tetragonal NaLaNb2O7 in I-4m2, No. 119 was studied in r2SCAN, where its average electron effective mass equals 0.57 m_e.

Within r2SCAN+U, monoclinic Li4NiRuO6 in C2, No. 5 is found to have an average electron effective mass of 8.90 m_e.

Rb2PdO2 in Immm was studied in r2SCAN, where its average electron effective mass equals 3.00 m_e.

Within r2SCAN, orthorhombic MgScGaO4 in Imma, No. 74 is found to have an average electron effective mass of 0.46 m_e.

Within r2SCAN, rhombohedral LiIn(CO3)2 in R-3, No. 148 is found to have an average electron effective mass of 0.92 m_e.

Li4PdIrO6 in C2 was studied in r2SCAN, where its average electron effective mass equals 6.70 m_e.

monoclinic Cs3Sr2US6 in C2/m, No. 12 was studied in r2SCAN+rVV10, where its average electron effective mass equals 6.20 m_e.

Within r2SCAN+rVV10, C4H10BClN2O in P-1 is found to have an average electron effective mass of 1.90 m_e.

triclinic C17H19MnO2 in P-1, No. 2 was studied in r2SCAN+rVV10, where its average electron effective mass equals 18.00 m_e.

triclinic Na2Zn(SeO4)2·2H2O in P-1, No. 2 was studied in r2SCAN, where its average electron effective mass equals 0.51 m_e.

rhombohedral KBe2ScCl8 in R-3, No. 148 was studied in r2SCAN+rVV10, where its average electron effective mass equals 7.90 m_e.

Ra3Te2Se in P-3m1 was studied in r2SCAN+rVV10, where its average electron effective mass equals 0.41 m_e.

C12H13F3N2O5 in P1 was studied in r2SCAN+rVV10, where its average electron effective mass equals 3.60 m_e.

monoclinic La2FePdO6 in C2/m, No. 12 was studied in r2SCAN+U, where its average electron effective mass equals 0.85 m_e.

Within r2SCAN+U+rVV10, triclinic NaTl2TiBr6 in P-1, No. 2 is found to have an average electron effective mass of 4.20 m_e.

trigonal NaLiMnSe2 in P3m1, No. 156 was studied in r2SCAN, where its average electron effective mass equals 3.10 m_e.

rhombohedral NaLuPo2 in R-3m, No. 166 was studied in r2SCAN+rVV10, where its average electron effective mass equals 0.45 m_e.

rhombohedral K4ZnF6 in R-3c, No. 167 was studied in r2SCAN, where its average electron effective mass equals 0.56 m_e.

Within r2SCAN, triclinic K2ZnCr4O14·2H2O in P-1, No. 2 is found to have an average electron effective mass of 9.30 m_e.

Within r2SCAN+U+rVV10, orthorhombic FeCrO2Cl2 in Pmm2, No. 25 is found to have an average electron effective mass of 9.10 m_e.

trigonal As2Se3 in P-3m1, No. 164 was studied in r2SCAN+rVV10, where its average electron effective mass equals 0.16 m_e. Experimentally, As2Se3 (phase not stated) has an electron mass of 0.36 m_e.

Within r2SCAN+rVV10, NaLiPaTe3 in Cmcm is found to have an average electron effective mass of 5.70 m_e.

GdIrCl6 in C2 was studied in r2SCAN+rVV10, where its average electron effective mass equals 3.10 m_e.

Li2UF6 in P-31m was studied in r2SCAN+U, where its average electron effective mass equals 46.00 m_e.